Calculated properties

* low-density non-crystalline InGaZnO₄ (mass density 4.75 g/cm³), O atom (bonded to 1 In, 1 Ga and 1 Zn; 3.74 Å from the defect) at an O vacancy (charge 0; the missing O was bonded to 1 In and 3 Zn; nearest metals Zn at 1.6 Å, In at 1.6 Å, Zn at 2.3 Å, Zn at 3.0 Å and Zn at 3.1 Å): LAK on r2SCAN geometries (remark: such values missed their lab check; a learned potential made the glass; includes a lasting rearrangement of the glass) ¹⁷O quadrupolar coupling constant C_Q 4.56 MHz
* a-Si₂N₂O surface (1.7 NH₂ nm⁻², 3.4 OH nm⁻², 3.4 NH nm⁻²), band of the bend of OH bonded to Si (the highest in wavenumber of 3 such; 2 modes per cell), 1.2 nm² cell: rev-vdW-DF2 (remark: such values missed their lab check in r2SCAN+rVV10; one small patch, and a learned potential made the glass) harmonic band position averaged over modes with intensities as weights 1000 cm-1
* reaction IrCl(CO)3(g) + 3/2 SiH2Cl2(g) → IrSi(s) + 1/2 SiCl2(g) + 3 CO(g) + 3 HCl(g): CCSD(T) with measured sublimation enthalpies and rev-vdW-DF2's formation energy of the solid ΔH_r at 298 K 2.02 eV
* ZnO (wurtzite, P6_3mc), (0001) film at +3% biaxial strain, uniform polarization reversal through the layered hexagonal structure: r2SCAN+rVV10 (remark: not checked against measurements) polarization switching barrier 108.8 meV per formula unit